Computed values

DFT-LDA predicts that tetragonal (P42/nmc) Hf<sub>0.5</sub>Zr<sub>0.5</sub>O<sub>2</sub> co-doped with La on 3.12% and Gd on 3.12% of the cation sites, with compensating vacancies on 1.56% of the O sites (zero external stress, random alloy modelled by one Hf<sub>15</sub>Zr<sub>15</sub>LaGdO<sub>63</sub> SQS) (remark: the same calculation in r2SCAN+rVV10 missed its lab check; the tetragonal cell is distorted, and is tetragonal only on average) has a ΔE relative to the polar Pca2_1 phase of 8.5 meV per formula unit. HSE06 on r²SCAN+rVV10 geometries predicts that tetragonal (P42/nmc) HfO<sub>2</sub> doped with Sr on 3.12% of the cation sites, with compensating vacancies on 1.56% and uncompensated vacancies on 1.56% of the O sites (zero external stress, random alloy modelled by one Hf<sub>31</sub>SrO<sub>62</sub> SQS) (remark: the same calculation in r2SCAN+rVV10 missed its lab check; the tetragonal cell is distorted, and is tetragonal only on average) has a ΔE relative to the polar Pca2_1 phase of 41.0 meV per formula unit. HSE06 on r²SCAN+rVV10 geometries predicts that monoclinic (P21/c) Hf<sub>0.5</sub>Zr<sub>0.5</sub>O<sub>2</sub> where La occupies 6.25% of the cation sites and Cl occupies 3.12% of the anion sites (zero external stress, random alloy modelled by one Hf<sub>15</sub>Zr<sub>15</sub>La<sub>2</sub>O<sub>62</sub>Cl<sub>2</sub> SQS) (remark: not checked against measurements) has a ΔE relative to the polar Pca2_1 phase of -58.3 meV per formula unit. r²SCAN gives P21/c ZrO<sub>2</sub> with 6.25% of the cations replaced by Sr and 12.5% by Nb (zero external stress, random alloy modelled by one Zr<sub>26</sub>Nb<sub>4</sub>Sr<sub>2</sub>O<sub>64</sub> SQS) (remark: not checked against measurements) a ΔE relative to the polar Pca2_1 phase of -55.9 meV per formula unit. r²SCAN+rVV10 gives tetragonal (P42/nmc) HfO2 with Sr on 3.12% of the cation sites and W on 3.12% of the cation sites (stress-free, one quasi-random Hf30SrWO64 cell) (remark: this method missed its lab check; the tetragonal cell is distorted, and is tetragonal only on average) a ΔE relative to the polar Pca2_1 phase of 45.8 meV per formula unit. r²SCAN predicts that charge-compensated Sc-doped Hf<sub>0.75</sub>Zr<sub>0.25</sub>O<sub>2</sub>, space group Pbcn (No. 60), 6.25% cation-site doping, 1.56% of O sites vacant (zero external stress, random alloy modelled by one Hf<sub>23</sub>Zr<sub>7</sub>Sc<sub>2</sub>O<sub>63</sub> SQS) (remark: not checked against measurements) has a ΔE relative to the polar Pca2_1 phase of 49.7 meV per formula unit. HSE06 on r²SCAN+rVV10 geometries predicts that Al,Mo:HfO<sub>2</sub>, orthorhombic Pbcn, 6.25% Al + 3.12% Mo on cation sites (zero external stress, random alloy modelled by one Hf<sub>29</sub>Al<sub>2</sub>MoO<sub>64</sub> SQS) (remark: not checked against measurements) has a ΔE relative to the polar Pca2_1 phase of -31.0 meV per formula unit. r²SCAN+rVV10 gives antipolar orthorhombic HfO<sub>2</sub> (Pbca) with Sr substituting 6.25% of cation sites and 3.12% compensating O-site vacancies, dopants ordered plane by plane into adjacent cation planes perpendicular to the polar phase's c axis (fully relaxed Hf<sub>30</sub>Sr<sub>2</sub>O<sub>62</sub> supercell) (remark: not checked against measurements) a ΔE relative to the polar Pca2_1 phase of -10.4 meV per formula unit. r²SCAN predicts that monoclinic (P21/c) ZrO2 with Pr on 6.25% of the cation sites and compensating vacancies on 1.56% of the O sites (stress-free, one quasi-random Zr30Pr2O63 cell) (remark: not checked against measurements) has a ΔE relative to the polar Pca2_1 phase of -26.7 meV per formula unit. GGA-PBEsol gives tetragonal ZrO<sub>2</sub>:Zn,W (P42/nmc, 3.12% Zn and 3.12% W relative to all cations) (zero external stress, random alloy modelled by one Zr<sub>30</sub>ZnWO<sub>64</sub> SQS) (remark: the same calculation in r2SCAN+rVV10 missed its lab check) a ΔE relative to the polar Pca2_1 phase of 13.1 meV per formula unit. GGA-PBEsol predicts that anion-site S-doped P21/c monoclinic Hf<sub>0.5</sub>Zr<sub>0.5</sub>O<sub>2</sub> at 6.25% of anion sites (zero external stress, random alloy modelled by one Hf<sub>16</sub>Zr<sub>16</sub>O<sub>60</sub>S<sub>4</sub> SQS) (remark: not checked against measurements) has a ΔE relative to the polar Pca2_1 phase of -67.6 meV per formula unit. DFT-LDA gives tetragonal (P42/nmc) ZrO2 with Ca on 6.25% of the cation sites and Nb on 12.5% of the cation sites (stress-free, one quasi-random Zr26Nb4Ca2O64 cell) (remark: the same calculation in r2SCAN+rVV10 missed its lab check) a ΔE relative to the polar Pca2_1 phase of 3.8 meV per formula unit. DFT-LDA predicts that Al/Mo-codoped Hf<sub>0.5</sub>Zr<sub>0.5</sub>O<sub>2</sub> in the antipolar Pbca phase, 12.5 cation% Al and 6.25 cation% Mo (zero external stress, random alloy modelled by one Hf<sub>13</sub>Zr<sub>13</sub>Al<sub>4</sub>Mo<sub>2</sub>O<sub>64</sub> SQS) (remark: not checked against measurements) has a ΔE relative to the polar Pca2_1 phase of 15.8 meV per formula unit. r²SCAN+rVV10 gives Sr/Mo-codoped ZrO<sub>2</sub> in the antipolar Pbca phase, 6.25 cation% Sr and 6.25 cation% Mo (zero external stress, random alloy modelled by one Zr<sub>28</sub>Sr<sub>2</sub>Mo<sub>2</sub>O<sub>64</sub> SQS) (remark: not checked against measurements) a ΔE relative to the polar Pca2_1 phase of -9.4 meV per formula unit. HSE06 on r²SCAN+rVV10 geometries gives lanthanum- and yttrium-doped HfO<sub>2</sub> in the nonpolar Pbcn o-phase (3.12% and 3.12% of cation sites, respectively) with a compensating oxygen deficiency of 1.56% of the O sites (zero external stress, random alloy modelled by one Hf<sub>30</sub>LaYO<sub>63</sub> SQS) (remark: not checked against measurements) a ΔE relative to the polar Pca2_1 phase of 16.7 meV per formula unit. HSE06 on r²SCAN+rVV10 geometries gives tetragonal (P42/nmc) HfO2 with Ba on 3.12% of the cation sites and Mo on 3.12% of the cation sites (stress-free, one quasi-random Hf30BaMoO64 cell) (remark: the same calculation in r2SCAN+rVV10 missed its lab check) a ΔE relative to the polar Pca2_1 phase of 27.7 meV per formula unit.